When Co7Pd2Ni5 (P3m1) is calculated with DFT (PBEsol), the density of states within about 0.4 eV of the Fermi level is 1.232 states/eV per atom, the spin polarisation near the Fermi level is -59.92 % and the largest spin moment on one atom is 1.780 μB.
We ran DFT (r2SCAN) on Fe_Co (next to 8 Co and 4 Nb) in Co5NbNiTa (P4/mmm, no. 123) (1-in-20 replacement) and found that its density of states within about 0.4 eV of the Fermi level is 0.504 states/eV per atom, its spin polarisation near the Fermi level is -65.46 %, its net spin moment of the cell is 11.51 μB and its largest spin moment on one atom is 2.251 μB.
We ran r²SCAN-L on Ni_Au in bcc gold (doped with 1.85% nickel) and found that its density of states within about 0.4 eV of the Fermi level is 0.323 states/eV per atom.
When Ga_Cd (site 2 of 3) in Cd5HgO6 (C2/m, no. 12) (1-in-15 replacement) is calculated with r²SCAN+SOC, the density of states within about 0.4 eV of the Fermi level is 0.038 states/eV per atom.